DFT results

NpInK$_{2}$O$_{6}$ (space group Fm$\bar{3}$m, no. 225) / r²SCAN / 6d orbital population per Np atom (occupied states) 1.8 / barycentre of the filled part of the Np 6d band referenced to the valence band edge E$_{v}$ -3.01 eV / 5f orbital population per Np atom (occupied states) 3.5 / barycentre of the filled part of the Np 5f band referenced to the valence band edge E$_{v}$ -2.10 eV / 2p orbital population per O atom (occupied states) 4.7 / barycentre of the filled part of the O 2p band referenced to the valence band edge E$_{v}$ -1.86 eV
ordered Hf$_{0.5}$Ti$_{0.5}$CuGe$_{2}$ (space group P4mm, no. 99) / r²SCAN / 5d orbital population per Hf atom (occupied states) 3.3 / centroid of the occupied Hf 5d PDOS (E$_{F}$ = 0) -2.62 eV / 3d orbital population per Ti atom (occupied states) 3.0 / centroid of the occupied Ti 3d PDOS (E$_{F}$ = 0) -1.73 eV / 3d orbital population per Cu atom (occupied states) 9.7 / centroid of the occupied Cu 3d PDOS (E$_{F}$ = 0) -3.41 eV
stillwellite-type SrBAsO$_{5}$ / r²SCAN / 2p orbital population per O atom (occupied states) 5.0 / barycentre of the filled part of the O 2p band referenced to the valence band edge E$_{v}$ -3.03 eV
InAsTe$_{3}$ (space group P2$_{1}$/m, no. 11) / r2SCAN+rVV10 / 5s orbital population per In atom (occupied states) 1.1 / centroid of the occupied In 5s PDOS (E$_{F}$ = 0) -5.72 eV / 5p orbital population per In atom (occupied states) 1.8 / centroid of the occupied In 5p PDOS (E$_{F}$ = 0) -4.81 eV / 4s orbital population per As atom (occupied states) 1.9 / centroid of the occupied As 4s PDOS (E$_{F}$ = 0) -10.57 eV
MnSrK$_{2}$F$_{6}$ (space group P2$_{1}$/c, no. 14) / r2SCAN+U / 3p orbital population per K atom (occupied states) 6.0 / barycentre of the filled part of the K 3p band referenced to the valence band edge E$_{v}$ -12.60 eV / 3d orbital population per Mn atom (occupied states) 5.1 / barycentre of the filled part of the Mn 3d band referenced to the valence band edge E$_{v}$ -1.65 eV / 2p orbital population per F atom (occupied states) 5.8 / barycentre of the filled part of the F 2p band referenced to the valence band edge E$_{v}$ -3.90 eV
Ga$_{4}$Zn$_{4}$Mg (space group I4/mmm, no. 139) / r²SCAN / 3d orbital population per Zn atom (occupied states) 10 / centroid of the occupied Zn 3d PDOS (E$_{F}$ = 0) -7.83 eV / 4s orbital population per Ga atom (occupied states) 1.4 / centroid of the occupied Ga 4s PDOS (E$_{F}$ = 0) -6.04 eV / 4p orbital population per Ga atom (occupied states) 2.6 / centroid of the occupied Ga 4p PDOS (E$_{F}$ = 0) -4.11 eV
SnPd$_{2}$La$_{5}$ (space group I4/mcm, no. 140) / r²SCAN / 5s orbital population per Sn atom (occupied states) 1.4 / centroid of the occupied Sn 5s PDOS (E$_{F}$ = 0) -7.18 eV / 5p orbital population per Sn atom (occupied states) 3.0 / centroid of the occupied Sn 5p PDOS (E$_{F}$ = 0) -1.79 eV
IrScLa (space group P4/nmm, no. 129) / r²SCAN / 5d orbital population per La atom (occupied states) 2.4 / centroid of the occupied La 5d PDOS (E$_{F}$ = 0) -1.98 eV / 4f orbital population per La atom (occupied states) 0.2 / centroid of the occupied La 4f PDOS (E$_{F}$ = 0) -2.30 eV / 3d orbital population per Sc atom (occupied states) 1.8 / centroid of the occupied Sc 3d PDOS (E$_{F}$ = 0) -2.08 eV
Nb2GeSiSb2 (space group P-4m2) / r²SCAN / 3p orbital population per Si atom (occupied states) 2.7 / centroid of the occupied Si 3p PDOS (E$_{F}$ = 0) -4.13 eV / 5s orbital population per Sb atom (occupied states) 1.5 / centroid of the occupied Sb 5s PDOS (E$_{F}$ = 0) -10.05 eV / 5p orbital population per Sb atom (occupied states) 3.2 / centroid of the occupied Sb 5p PDOS (E$_{F}$ = 0) -3.76 eV
cubic CsHgCl3 (space group Pm-3m) / r2SCAN+rVV10 / 5p orbital population per Cs atom (occupied states) 6.0 / centroid of the occupied Cs 5p PDOS (E$_{F}$ = 0) -6.72 eV / 5d orbital population per Hg atom (occupied states) 10 / centroid of the occupied Hg 5d PDOS (E$_{F}$ = 0) -5.81 eV / 3p orbital population per Cl atom (occupied states) 5.7 / centroid of the occupied Cl 3p PDOS (E$_{F}$ = 0) -1.95 eV
Ba2Ca (space group Pnma) / r²SCAN / 5p orbital population per Ba atom (occupied states) 6.0 / centroid of the occupied Ba 5p PDOS (E$_{F}$ = 0) -14.61 eV
In6GaSn2 (space group C2/m) / r²SCAN / 4p orbital population per Ga atom (occupied states) 1.8 / centroid of the occupied Ga 4p PDOS (E$_{F}$ = 0) -3.77 eV / 5s orbital population per Sn atom (occupied states) 1.5 / centroid of the occupied Sn 5s PDOS (E$_{F}$ = 0) -6.57 eV / 5p orbital population per Sn atom (occupied states) 2.3 / centroid of the occupied Sn 5p PDOS (E$_{F}$ = 0) -3.16 eV
SnAg$_{2}$Te$_{2}$Se (space group Cmc2$_{1}$, no. 36) / r2SCAN+rVV10 / 4d orbital population per Ag atom (occupied states) 9.9 / barycentre of the filled part of the Ag 4d band referenced to the valence band edge E$_{v}$ -3.87 eV / 5s orbital population per Sn atom (occupied states) 1.4 / barycentre of the filled part of the Sn 5s band referenced to the valence band edge E$_{v}$ -8.28 eV / 5p orbital population per Sn atom (occupied states) 2.1 / 5s orbital population per Te atom (occupied states) 1.8
Zr$_{3}$Cu$_{2}$Tl$_{2}$S$_{8}$ (space group C2/m, no. 12) / r²SCAN / 6s orbital population per Tl atom (occupied states) 1.9 / barycentre of the filled part of the Tl 6s band referenced to the valence band edge E$_{v}$ -4.61 eV / 6p orbital population per Tl atom (occupied states) 0.9 / 3d orbital population per Cu atom (occupied states) 9.6 / barycentre of the filled part of the Cu 3d band referenced to the valence band edge E$_{v}$ -2.35 eV / 4d orbital population per Zr atom (occupied states) 2.7
ThB12H12 (space group Cc) / r²SCAN / 6d orbital population per Th atom (occupied states) 2.0 / barycentre of the filled part of the Th 6d band referenced to the valence band edge E$_{v}$ -4.41 eV / 5f orbital population per Th atom (occupied states) 0.8 / barycentre of the filled part of the Th 5f band referenced to the valence band edge E$_{v}$ -1.41 eV / 2p orbital population per B atom (occupied states) 2.3 / barycentre of the filled part of the B 2p band referenced to the valence band edge E$_{v}$ -7.40 eV
Y$_{6}$C$_{3}$S$_{2}$ (space group C2/m, no. 12) / r²SCAN / 4d orbital population per Y atom (occupied states) 1.9 / 2p orbital population per C atom (occupied states) 3.4 / centroid of the occupied C 2p PDOS (E$_{F}$ = 0) -1.89 eV / 3p orbital population per S atom (occupied states) 4.7 / centroid of the occupied S 3p PDOS (E$_{F}$ = 0) -4.66 eV
Sn$_{4}$ZnRh$_{2}$ (space group R$\bar{3}$m, no. 166) / r²SCAN / 5p orbital population per Sn atom (occupied states) 2.6 / centroid of the occupied Sn 5p PDOS (E$_{F}$ = 0) -3.34 eV
Sn$_{2}$Al$_{2}$La$_{5}$ (space group Cmce, no. 64) / r²SCAN / 5s orbital population per Sn atom (occupied states) 1.4 / centroid of the occupied Sn 5s PDOS (E$_{F}$ = 0) -6.65 eV / 5p orbital population per Sn atom (occupied states) 3.0 / centroid of the occupied Sn 5p PDOS (E$_{F}$ = 0) -1.25 eV
GdPtBi (space group F-43m) / r2SCAN+rVV10 / 5d orbital population per Gd atom (occupied states) 2.2 / centroid of the occupied Gd 5d PDOS (E$_{F}$ = 0) -2.92 eV / 4f orbital population per Gd atom (occupied states) 7.1 / centroid of the occupied Gd 4f PDOS (E$_{F}$ = 0) -5.46 eV / 5d orbital population per Pt atom (occupied states) 9.0 / centroid of the occupied Pt 5d PDOS (E$_{F}$ = 0) -3.67 eV
Zn$_{2}$FeHf$_{3}$ (space group Cmmm, no. 65) / r²SCAN / 5d orbital population per Hf atom (occupied states) 3.4 / centroid of the occupied Hf 5d PDOS (E$_{F}$ = 0) -2.13 eV / 3d orbital population per Fe atom (occupied states) 6.9 / centroid of the occupied Fe 3d PDOS (E$_{F}$ = 0) -1.86 eV / 3d orbital population per Zn atom (occupied states) 9.9 / centroid of the occupied Zn 3d PDOS (E$_{F}$ = 0) -7.41 eV
ordered ScAuSn$_{0.5}$Si$_{0.5}$ (space group Pm, no. 6) / r²SCAN / 3d orbital population per Sc atom (occupied states) 1.9 / barycentre of the filled part of the Sc 3d band referenced to the valence band edge E$_{v}$ -2.52 eV / 5d orbital population per Au atom (occupied states) 9.5 / barycentre of the filled part of the Au 5d band referenced to the valence band edge E$_{v}$ -5.87 eV / 5s orbital population per Sn atom (occupied states) 1.5 / barycentre of the filled part of the Sn 5s band referenced to the valence band edge E$_{v}$ -7.88 eV
TiU$_{2}$K$_{2}$Te$_{6}$ (space group C2/m, no. 12) / r2SCAN+rVV10 / 3p orbital population per K atom (occupied states) 6.0 / centroid of the occupied K 3p PDOS (E$_{F}$ = 0) -14.74 eV / 6d orbital population per U atom (occupied states) 2.3 / 5f orbital population per U atom (occupied states) 3.0 / centroid of the occupied U 5f PDOS (E$_{F}$ = 0) -0.78 eV / 3d orbital population per Ti atom (occupied states) 2.7
In$_{3}$RhZr$_{12}$ (space group P4/mmm, no. 123) / r²SCAN / 4d orbital population per Zr atom (occupied states) 3.1 / centroid of the occupied Zr 4d PDOS (E$_{F}$ = 0) -1.48 eV / 4d orbital population per Rh atom (occupied states) 8.2 / centroid of the occupied Rh 4d PDOS (E$_{F}$ = 0) -2.73 eV / 5s orbital population per In atom (occupied states) 1.1 / centroid of the occupied In 5s PDOS (E$_{F}$ = 0) -6.24 eV
SrTeSe$_{2}$ (space group P1, no. 1) / r2SCAN+rVV10 / 5s orbital population per Te atom (occupied states) 1.9 / barycentre of the filled part of the Te 5s band referenced to the valence band edge E$_{v}$ -11.29 eV / 5p orbital population per Te atom (occupied states) 3.9 / barycentre of the filled part of the Te 5p band referenced to the valence band edge E$_{v}$ -3.19 eV / 4p orbital population per Se atom (occupied states) 4.8 / barycentre of the filled part of the Se 4p band referenced to the valence band edge E$_{v}$ -2.73 eV
Zn$_{2}$HgK$_{2}$Se$_{4}$ (space group C2/m, no. 12) / r2SCAN+rVV10 / 3p orbital population per K atom (occupied states) 6.0 / barycentre of the filled part of the K 3p band referenced to the valence band edge E$_{v}$ -14.21 eV / 5d orbital population per Hg atom (occupied states) 10 / barycentre of the filled part of the Hg 5d band referenced to the valence band edge E$_{v}$ -6.81 eV / 3d orbital population per Zn atom (occupied states) 10 / barycentre of the filled part of the Zn 3d band referenced to the valence band edge E$_{v}$ -6.96 eV
ZnAuNiSc (space group F$\bar{4}$3m, no. 216) / r²SCAN / 3d orbital population per Zn atom (occupied states) 10 / centroid of the occupied Zn 3d PDOS (E$_{F}$ = 0) -7.42 eV
TlAsH2Cl8 (space group P-1) / r2SCAN+rVV10 / 1s orbital population per H atom (occupied states) 0.5 / barycentre of the filled part of the H 1s band referenced to the valence band edge E$_{v}$ -5.68 eV / 3p orbital population per Cl atom (occupied states) 5.3 / barycentre of the filled part of the Cl 3p band referenced to the valence band edge E$_{v}$ -2.05 eV
TiVRu (space group Cmcm) / r²SCAN / 3d orbital population per Ti atom (occupied states) 2.9 / centroid of the occupied Ti 3d PDOS (E$_{F}$ = 0) -1.97 eV / 3d orbital population per V atom (occupied states) 3.9 / centroid of the occupied V 3d PDOS (E$_{F}$ = 0) -1.78 eV / 4d orbital population per Ru atom (occupied states) 7.4 / centroid of the occupied Ru 4d PDOS (E$_{F}$ = 0) -3.04 eV
K$_{7}$O$_{2}$Cl$_{3}$ (space group I4/mmm, no. 139) / r2SCAN+rVV10 / 3p orbital population per K atom (occupied states) 6.0 / barycentre of the filled part of the K 3p band referenced to the valence band edge E$_{v}$ -14.12 eV / 2p orbital population per O atom (occupied states) 5.4 / barycentre of the filled part of the O 2p band referenced to the valence band edge E$_{v}$ -0.56 eV / 3p orbital population per Cl atom (occupied states) 5.8 / barycentre of the filled part of the Cl 3p band referenced to the valence band edge E$_{v}$ -4.34 eV
Zn$_{2}$Au$_{2}$Y (space group I4/mmm, no. 139) / r²SCAN / 4d orbital population per Y atom (occupied states) 2.2 / centroid of the occupied Y 4d PDOS (E$_{F}$ = 0) -2.72 eV / 5d orbital population per Au atom (occupied states) 9.7 / centroid of the occupied Au 5d PDOS (E$_{F}$ = 0) -5.16 eV / 3d orbital population per Zn atom (occupied states) 10 / centroid of the occupied Zn 3d PDOS (E$_{F}$ = 0) -7.57 eV
Li2AgSnF8 (space group Cmmm) / r²SCAN / 2p orbital population per F atom (occupied states) 5.7 / barycentre of the filled part of the F 2p band referenced to the valence band edge E$_{v}$ -3.13 eV
CoCu$_{2}$SeO$_{6}$ (space group C2/c, no. 15) / r2SCAN+U / 2p orbital population per O atom (occupied states) 4.9 / barycentre of the filled part of the O 2p band referenced to the valence band edge E$_{v}$ -3.64 eV